r2SCAN meta-GGA run on CsKLi2ZrS4 (P2) finished: formation energy = -1.62 eV per atom
DFT (PBEsol) run on Ba8SbP3 (Amm2) finished: formation energy = -0.82 eV per atom
r2SCAN meta-GGA run on V2Rh3 (Immm) finished: formation energy = -0.38 eV per atom
DFT (PBEsol) run on Cd2SnS3 (P-3m1) finished: formation energy = -0.51 eV per atom
DFT (PBEsol) run on Sr2CdPbS4 (P2/m) finished: formation energy = -1.33 eV per atom
SevenNet-0 (machine-learned potential) run on La2GaAl2Ge (P-6m2) finished: formation energy = -0.66 eV per atom
r2SCAN+D3(BJ) run on Ba2LuSbO6 (Fm-3m) finished: formation energy = -3.02 eV per atom
SevenNet-l3i5 (machine-learned potential) run on LiLuAg (P-62m) (remark: doubtful: it relaxed to a cell whose proportions differ from the given one's by over 8%) finished: formation energy = -0.23 eV per atom